BiTe2 (C2/m) / HSE06+SOC / intrinsic σ/τ at room temperature: 0.068 ×10¹⁸ per Ω m s / intrinsic σ/τ at 600 K: 0.78 ×10¹⁸ per Ω m s / intrinsic σ/τ at 900 K: 2.5 ×10¹⁸ per Ω m s
Au₇P₁₀I (P3̄1m) / HSE06+SOC / conductivity-to-relaxation-time ratio (undoped, a direction, 600 K): 0.0029 ×10¹⁸ per Ω m s / conductivity-to-relaxation-time ratio (undoped, a direction, 900 K): 0.069 ×10¹⁸ per Ω m s / intrinsic c-axis conductivity normalised by the relaxation time τ at 600 K: 0.0028 ×10¹⁸ per Ω m s / intrinsic c-axis conductivity normalised by the relaxation time τ at 900 K: 0.070 ×10¹⁸ per Ω m s
ZrP₂Se₆ (R3) / r²SCAN+SOC / conductivity-to-relaxation-time ratio (undoped, a direction, 900 K): 0.00038 ×10¹⁸ per Ω m s / intrinsic c-axis conductivity normalised by the relaxation time τ at 900 K: 0.00014 ×10¹⁸ per Ω m s
BaSr₃Bi₂O (I4mm) / HSE06+SOC / conductivity-to-relaxation-time ratio (undoped, a direction, 600 K): 0.0071 ×10¹⁸ per Ω m s / conductivity-to-relaxation-time ratio (undoped, a direction, 900 K): 0.11 ×10¹⁸ per Ω m s / intrinsic c-axis conductivity normalised by the relaxation time τ at 600 K: 0.00061 ×10¹⁸ per Ω m s / intrinsic c-axis conductivity normalised by the relaxation time τ at 900 K: 0.0097 ×10¹⁸ per Ω m s
Ba₂Bi₂S₅ (C2/m) / r²SCAN+SOC (remark: The undoped crystal's own electrons and holes change the coefficient by 10 μV/K or more up to 10¹⁸ per cm³ at 900 K, and the second set's often at heavier doping and lower temperature too. Those values hang on the gap, and on giving electrons and holes the same relaxation time. r2SCAN usually makes a gap too narrow. HSE06 gives these bands a gap of 1.28 eV) / intrinsic σ/τ at 600 K: 0.00033 ×10¹⁸ per Ω m s / intrinsic σ/τ at 900 K: 0.020 ×10¹⁸ per Ω m s
AsTeSe₃ (P2₁/m) / HSE06+SOC / intrinsic σ/τ at room temperature: 99 ×10¹⁸ per Ω m s / intrinsic σ/τ at 600 K: 97 ×10¹⁸ per Ω m s / intrinsic σ/τ at 900 K: 96 ×10¹⁸ per Ω m s
Ca₅Mo₂N₇ (P1̄) / r²SCAN+SOC (remark: The undoped crystal's own electrons and holes change the coefficient by 10 μV/K or more up to 10¹⁸ per cm³ at 900 K, and the second set's often at heavier doping and lower temperature too. Those values hang on the gap, and on giving electrons and holes the same relaxation time. r2SCAN usually makes a gap too narrow. HSE06 gives these bands a gap of 2.20 eV; The holes are so heavy that they may hop rather than move in bands, which the calculation assumes) / intrinsic σ/τ at 900 K: 0.00068 ×10¹⁸ per Ω m s
vacancy-ordered double perovskite Rb2PdBr6 (Fm-3m) / r²SCAN+SOC (remark: The undoped crystal's own electrons and holes change the coefficient by 10 μV/K or more up to 10¹⁹ per cm³ at 600 K and up to 10²⁰ at 900 K, and the second set's often at heavier doping and lower temperature too. Those values, of which some even have their sign reversed, hang on the gap, and on giving electrons and holes the same relaxation time. r2SCAN usually makes a gap too narrow. HSE06 gives these bands a gap of 1.22 eV) / intrinsic σ/τ at room temperature: 0.00015 ×10¹⁸ per Ω m s / intrinsic σ/τ at 600 K: 0.071 ×10¹⁸ per Ω m s / intrinsic σ/τ at 900 K: 0.69 ×10¹⁸ per Ω m s